Calculated properties

gas-phase dissociation TeH(NEtMe) → Te(NEtMe) + H by PBE0-D3(BJ)//ωB97X-D3(BJ) (remark: not checked against measurements) -> bond dissociation energy at 0 K 2.42 eV
gas-phase reaction Si(NMe2)3(NEtMe) → Si(NMe2)3 + NEtMe by a collision-limit estimate on ωB97M-V//PBE0-D3(BJ) (remark: not checked against measurements) -> upper bound on log10(k∞/s⁻¹) at 200 °C -25.0, upper bound on log10(k∞/s⁻¹) at 300 °C -16.9, upper bound on log10(k∞/s⁻¹) at 400 °C -11.3
(Zn, V)-codoped AlN in the rocksalt structure (25% and 12.5% of cation sites, respectively), stress-free, one quasi-random Al30Zn12V6N48 cell by r2SCAN+rVV10 -> ECN of N 5.5, mean bond distance of N to its bonded neighbours 2.036 angstrom
an extra Li atom in amorphous SnO2, charge +1, Fermi level at mid-gap, mean over cells' lowest sites by PBEsol on r2SCAN geometries (remark: not checked against measurements; a learned potential made the glass) -> dissolution energy relative to bulk Li -4.32 eV, incorporation energy relative to an isolated Li atom -5.99 eV
wurtzite gallium nitride (P6₃mc), Oᵢ, neutral, 1e20 defects/cm³ by HSE06 (partly with r2SCAN force constants) + T-matrix and Boltzmann transport (remark: the same calculation in r2SCAN missed its lab check) -> in-plane (⊥ c) lattice thermal conductivity at 300 K 98.3 W/(m K), κph(300 K) along c 84.1 W/(m K)
bare W(110), reaction HfCp(NMe2)3 → C11H22HfN3* + H* (by C-H scission; HfCp(NMe2)3 = (cyclopentadienyl)tris(dimethylamido)hafnium) at a full inhibitor layer of benzenethiol (bound by PhSH → C6H5* + S* + ½ H2; 2.0 per nm²), 1.48 nm² cell by r2SCAN+rVV10 -> QTAIM charge of the reacting W atom at the transition state 0.10 e, QTAIM charge of the reacting C atom at the transition state 0.51 e, QTAIM charge of the reacting H atom at the transition state -0.27 e
abstraction reaction SiHCl₃ + SiH₃ → SiHCl₂ + SiH₃Cl in the gas phase by PBE0-D3(BJ)//ωB97X-D3(BJ) -> heat of reaction ΔH at 298 K 5.1 kJ/mol
α-cristobalite SiO2(101) with 4.9 single silanols per nm², etch step (*CH2)(*O)2SiF + H(g) → (*O)2SiF• + *CH3 (H• breaking the Si-C back bond, from the C side; CH2 in place of one of the site's O neighbours), 1.63 nm² cell by RPBE//r2SCAN+rVV10 (remark: r2SCAN+rVV10 missed its lab check on barriers; semilocal DFT tends to lower or remove radicals' barriers; the product probably lies well above its usual form) -> Eb,rev 0.96 eV
a-In-Ga-O (cation ratio In:Ga = 3:1), O atom (bonded to 3 In; 3.13 Å from the defect) at an O vacancy (charge 0; the missing O was bonded to 2 In and 1 Ga; nearest metals Ga at 1.6 Å, In at 2.0 Å, In at 2.6 Å, In at 2.9 Å and In at 3.7 Å) by DFT-r2SCAN (remark: not checked against measurements; a learned potential made the glass; with the core hole its sign may differ) -> O 1s binding energy shift without final-state effects, relative to the O average in the defect-free film -0.48 eV, O 1s binding energy shift without final-state effects, relative to the same atom in the absence of the defect -0.03 eV
TiCl₄ on clean Ru(10-10), coverage 1.09 per nm², intact by r2SCAN+rVV10 -> E_def(surface) 0.21 eV, adsorbate deformation energy 4.42 eV, interaction energy (E_int) of the distorted fragments, adsorbate and surface -9.36 eV, non-local van der Waals contribution to the adsorption energy -0.84 eV, ΔZPE_ads 0.00 eV, highest harmonic wavenumber of the adsorbate 289 cm⁻¹
F-covered monoclinic HfO₂(-111), 18.3 F atoms/nm², ligand transfer F* + GaCl3 → Cl* + GaFCl2, which hands Cl to a top Hf atom (originally bonded to 5 F and 3 O), 1.31 nm² cell by rev-vdW-DF2//r2SCAN+rVV10 (remark: r2SCAN+rVV10 missed its lab check on barriers; a higher saddle may lie on the way; other bonds change too; the starting site has a lower form; the surface is metastable, as it has a lower form) -> Ea from the adsorbed state 0.73 eV, apparent activation barrier relative to the separated reactants 0.08 eV, Ea,rev (from the adsorbed products) 0.26 eV, max_(i<j) (Ej − Ei) along the reaction path, including desorption 1.40 eV
Mg3Hg (R32), r2SCAN structure by DFT-HSE06 -> ρ₀λ product along a (constant mean free path approximation) 16.5 ×10⁻¹⁶ Ω m², resistivity–mean free path product for transport along c, constant-λ approximation 17.7 ×10⁻¹⁶ Ω m², resistivity scaling figure of merit ρλ (constant-λ approximation, from orientation-averaged σ) 16.9 ×10⁻¹⁶ Ω m²
CH₃CH₂C(O)CCCHCHCH on Mo(321) by rev-vdW-DF2 (remark: this method missed its lab check) -> reaction energy to form it from the gases CH₄, H₂O and H₂ 4.79 eV
B1 MgO with 4 substitutional Be on the Mg sublattice per 16-formula-unit supercell, one quasi-random cell, (001) film at -2% biaxial strain, space group P1, pseudocubic axes a ≤ b by r2SCAN+rVV10 (remark: not checked against measurements) -> unit-cell dimension a 4.060 angstrom, unit-cell dimension b 4.068 angstrom, c 4.239 angstrom, unit-cell volume per formula unit (V/Z) 17.48 Å³, maximum lattice angle deviation from 90° 1.5 °
Mo((CH3)3CN)2 adsorbed on Si-terminated hexagonal MoSi2(10-11) by rev-vdW-DF2 -> sum of net atomic Bader charges over the adsorbate -1.56 e, ΔWF on adsorption, 1.78 nm² per adsorbate -1.05 eV, highest harmonic vibrational frequency of the adsorbate 3024 cm⁻¹
Mg(NH₂) + I⁻ channel of DEA to gaseous MgI(NH₂) by CCSD(T)//ωB97X-D3(BJ) (remark: not checked against measurements) -> thermochemical reaction threshold ΔE(0 K) 0.55 eV
bare TiN(100), reaction AlMe2(OiPr) → AlMe(OiPr)* + Me* (AlMe2(OiPr) = isopropoxodimethylaluminium), 1.16 nm² cell by RPBE//r2SCAN+rVV10 (remark: r2SCAN+rVV10 missed its lab check on barriers) -> activation barrier relative to the adsorbed state 1.95 eV, ΔETS (vs. separated reactants) 1.23 eV
P in place of one Co atom in the top plane of the ferromagnetic Co(0001) surface by rev-vdW-DF2 -> h_P above the clean-surface top atomic plane -0.01 angstrom, off-center displacement of P 0.01 angstrom, distance between P and the closest Co atom 2.42 angstrom, net Bader charge of P -0.52 e, change in the slab's magnetic moment -2.5 μB, maximum displacement of the host atoms 0.03 angstrom
InP (F-43m) with Ge on 6.25% of the P sites (1.2×10²¹ cm⁻³), periodic array of neutral dopants, at the undoped r2SCAN+rVV10 lattice, no spin-orbit coupling by TASK on r2SCAN geometries (remark: the same calculation in HSE06 missed its lab check) -> blue shift of the absorption edge 0.267 eV
penetration of atomic nitrogen into the aluminum-terminated (100) surface of RuAl, 1.4 N atoms/nm², from its most stable site up to 2.15 Å deep to that 2.15 to 4.3 Å deep by rev-vdW-DF2 (remark: not checked against measurements) -> ZPE-uncorrected overall barrier 1.82 eV, zero-point vibrational energy (ZPVE) correction to the barrier height -0.04 eV, frequency factor at 300 °C 1.1e+13 s⁻¹
gaseous InH2(SMe)⁻, doublet, anion of: dihydrido(methanethiolato)indium by ωB97X-D3(BJ) -> E_ZPE 1.340 eV, lowest harmonic wavenumber ν̃_min 106 cm⁻¹, max. harmonic vib. freq. 3119 cm⁻¹
single Pd atom adsorbed on Si(111) with a monolayer of H (one atop each top-layer Si atom) by rev-vdW-DF2 (remark: the same calculation in r2SCAN+rVV10 missed its lab check on barriers; it lies within the top layers, so is no ordinary adatom) -> hopping barrier along the easiest diffusion direction 0.383 eV
Mg₂Cu₃Si (P6₃/mmc) by LAK (remark: not checked against measurements) -> total Fermi surface area, summed over both spins 20.9 Å⁻², average carrier speed at the Fermi level 8.80 ×10⁵ m/s, electronic density of states at the Fermi energy, N(EF) 0.211 states/(eV atom)
a shorted capacitor of tetragonal (P4mm) BaTiO3 (001) between Ir-ended IrAl(001) electrodes, 16 cation planes thick, ending in TiO2 below and BaO above, CsCl-type IrAl strained to fit the film, abrupt single-domain model, polarized toward the top interface by r2SCAN+rVV10 (remark: the same calculation in HSE06 missed its lab check; the electrode is strained by up to 6.2%) -> Φn (P pointing away from the interface) 0.38 eV, electron barrier height for polarization directed toward the interface 0.75 eV, hole SBH at the interface on the tail side of the polarization vector 1.85 eV, hole barrier height for polarization directed toward the interface 1.48 eV